According to DFT (r2SCAN), a periodically ordered alloy containing 1 Al_In per 8 In lattice sites in indium(III) phosphide in F-43m (charge-neutral In7AlP8 cell with F-43m symmetry, under [111] uniaxial tensile stress, remaining stresses zero) has a bond distance r_Al–P (bond with the largest elongation, ε_tensile = 12.5%) of 2.715 Å, a bond distance r_Al–P (bond with the largest elongation, ε_tensile = 15%) of 2.826 Å, a bond distance r_Al–P (bond with the largest elongation, ε_tensile = 16.3%) of 2.919 Å, a bond distance r_Al–P (bond with the largest elongation, ε_tensile = 17.5%) of 2.980 Å, a bond distance r_Al–P (bond with the largest elongation, ε_tensile = 18.8%) of 3.090 Å and a bond distance r_Al–P (bond with the largest elongation, ε_tensile = 20%) of 3.212 Å.